Within r2SCAN+rVV10, YIn2GaS6 in C2/c is found to have an electron mass (along b) of 0.60 m_e, an electron mass (at 4° from [10−1]) of 0.76 m_e and an electron mass (at 28° from the normal to the ab plane) of 1.3 m_e. CaYSc2S4 in P2/m was studied in r2SCAN, where its resistivity times mean free path along worst axis equals 15.3 ×10⁻¹⁶ Ω m². Ru7B3 in P63mc was studied in r2SCAN, where its colour CIELAB (L*) equals 85, its colour CIELAB (a*) equals 2, its colour CIELAB (b*) equals 8 and its colour CIELAB (C*) equals 8. Within r2SCAN, Pd4BiAs2 in P42/mnm is found to have a quadrupole coupling size (As) of 81.9 MHz and a highest NQR line (As) of 41.3 MHz. C12H8CuI2N2O4 in P2_1/c, No. 14 was studied in r2SCAN+rVV10, where its gap slope with pressure equals -29.0 meV/GPa, its calculated gap slope with log volume equals 0.44 eV, its calculated least direct gap slope with log volume equals 0.32 eV and its hydrostatic bulk modulus equals 15.1 GPa. Within r2SCAN+rVV10, Rb2TiBr6 in Fm-3m, No. 225 is found to have a volume of 31.2 Å³/atom. Within r2SCAN, Sr2Pd4CuSn3 in P-4m2, No. 115 is found to have a mean Bader basin volume (Sr) of 19.3 Å³, a mean Bader basin volume (Pd) of 23.8 Å³, a mean Bader basin volume (Cu) of 17.1 Å³ and a mean Bader basin volume (Sn) of 23.7 Å³. Within r2SCAN, Y3InAl3 in C2/m, No. 12 is found to have a plasma frequency of 2.22 eV, a rms Fermi velocity of 3.00 ×10⁵ m/s, a resistivity times mean free path of 32.3 ×10⁻¹⁶ Ω m², a lowest plasma frequency of 2.05 eV, a highest plasma frequency of 2.47 eV and a resistivity times mean free path along best axis of 26.5 ×10⁻¹⁶ Ω m². Within r2SCAN, Cu4GaSn in Cmcm, No. 63 is found to have an elastic constant (C11) of 157 GPa, an elastic constant (C12) of 89.3 GPa, an elastic constant (C13) of 104 GPa, an elastic constant (C22) of 220 GPa, an elastic constant (C23) of 61.2 GPa and an elastic constant (C33) of 213 GPa. Within r2SCAN, AuZn4Ga in Imma, No. 74 is found to have a resistivity times mean free path along worst axis of 17.4 ×10⁻¹⁶ Ω m². Pt2Ga in Pmma, No. 51 was studied in r2SCAN, where its nearest neighbours (Pt–Ga) equals 2.53 Å. Within HSE06, Rb3CrCl6 in R-3c, No. 167 is found to have a calculated least direct gap of 4.25 eV. Ba2YZrO6 in Fm-3m was studied in r2SCAN, where its magnetisation equals 0.073 T and its spin polarisation at Fermi level equals -99 %. Within r2SCAN, YCu2Ga3 in P6/mmm, No. 191 is found to have a calculated band gap of 0.00 eV. Li7AuN2 in Cmmm, No. 65 was studied in r2SCAN+SOC, where its valence spin splitting equals 0.00 meV, its valence spin splitting coefficient α equals 0.00 eV Å, its conduction spin splitting equals 0.00 meV and its conduction spin splitting coefficient α equals 0.00 eV Å. Within r2SCAN, LaCuS2 in P2_1/c, No. 14 is found to have an elastic constant (C11) of 101 GPa, an elastic constant (C12) of 54.4 GPa, an elastic constant (C13) of 48.2 GPa, an elastic constant (C22) of 143 GPa, an elastic constant (C23) of 41.6 GPa and an elastic constant (C33) of 115 GPa. Within r2SCAN+rVV10, Y7InSe5 in Cmcm is found to have a states at the Fermi level per eV per atom of its element (Y 4d) of 0.88, a states at the Fermi level per eV per atom of its element (In 5s) of 0.019, a states at the Fermi level per eV per atom of its element (In 5p) of 0.20 and a states at the Fermi level per eV per atom of its element (Se 4p) of 0.067. Within r2SCAN, Ca2AuSi in P2_1/m, No. 11 is found to have an electrons per atom (filled shells, Au 5d) of 9.7, a band centre from the Fermi level (filled shells, Au 5d) of -5.03 eV, an electrons per atom (filled shells, Si 3p) of 4.0 and a band centre from the Fermi level (filled shells, Si 3p) of -1.97 eV. Ba3Sc2H2O5 in I4/mmm, No. 139 was studied in HSE06, where its calculated band gap equals 4.96 eV. Within r2SCAN+rVV10, Sr(NH3)2Cl2 in C2/m, No. 12 is found to have a mean Bader basin volume (Sr) of 18.8 Å³, a mean Bader basin volume (N) of 20.4 Å³, a mean Bader basin volume (H) of 4.1 Å³ and a mean Bader basin volume (Cl) of 37.6 Å³. ZrTa2C3 in Immm, No. 71 was studied in r2SCAN, where its width of hyperbolic range equals 0.00 eV and its mean interband ε2 from 800 to 2500 nm equals 15. FrYbS2 in R-3m was studied in HSE06, where its sizes of the largest moments within atomic spheres (Yb) equals 0.97 μB. K3Na2GaBr6 in C2/m was studied in r2SCAN+rVV10 shifted to the HSE06 gap, where its onset of direct absorption at 1 per μm equals 4.28 eV, its calculated onset above band gap equals 0.03 eV, its onset of direct absorption at 10 per μm equals 4.88 eV, its direct absorption at 589 nm equals 0.00 per μm and its efficiency of an ideal solar cell 0.5 μm thick by direct absorption equals 0.0 %. Ca2Pd3As2 in C2/m, No. 12 was studied in r2SCAN, where its unscreened plasma energy of free electrons equals 3.42 eV, its least unscreened plasma energy over polarisations equals 2.11 eV, its lowest plasmon equals 14.26 eV, its sunlight absorbed by an opaque piece equals 51 %, its daylight through a 10 nm film equals 37 % and its width of hyperbolic range equals 0.00 eV. Within r2SCAN, BaPtZn in P63/mmc is found to have a resistivity times mean free path along worst axis of 28.8 ×10⁻¹⁶ Ω m². Cs3La3PuO8 in R-3m, No. 166 was studied in r2SCAN+U, where its field gradient Vzz (Cs) equals -18.6 ×10²¹ V/m², its field gradient's asymmetry (Cs) equals 0.17, its quadrupole coupling size (Cs) equals 1.54 MHz, its highest NQR line (Cs) equals 0.329 MHz, its field gradient Vzz (La) equals 24.8 ×10²¹ V/m² and its field gradient's asymmetry (La) equals 0.19. Within r2SCAN, Ag2AuGa in Pnma, No. 62 is found to have a nearest neighbours (Au–Ga) of 2.56 Å and a nearest neighbours (Ag–Ga) of 2.77 Å. Ca4MgAu in C2/c was studied in r2SCAN, where its interband ε2 (3 eV) equals 2.3 and its interband ε2 (5 eV) equals 3.2. Within r2SCAN+rVV10, Na3TlBi2Se6 in C2/m, No. 12 is found to have an electrons per atom (filled shells, Se 4p) of 4.8 and a band centre from the valence band top (filled shells, Se 4p) of -1.81 eV. Within r2SCAN, BaLa2MgCo in P4/mmm, No. 123 is found to have a mean Bader basin volume (Ba) of 35.9 Å³, a mean Bader basin volume (La) of 33.4 Å³, a mean Bader basin volume (Mg) of 18.9 Å³ and a mean Bader basin volume (Co) of 38.6 Å³. Hf2Pd2InBi in I-42d, No. 122 was studied in r2SCAN shifted to the HSE06 gap+SOC, where its calculated onset above band gap equals 0.51 eV, its onset of direct absorption at 10 per μm equals 1.33 eV, its direct absorption at 589 nm equals 48 per μm and its efficiency of an ideal solar cell 0.5 μm thick by direct absorption equals 9.0 %. In3ThCl7 in Cm, No. 8 was studied in r2SCAN+rVV10, where its energy above hull equals 50 meV/atom, its cohesive energy equals 3.82 eV/atom, its density equals 4.00 g/cm³ and its formation energy with spin-orbit coupling equals -1.685 eV/atom.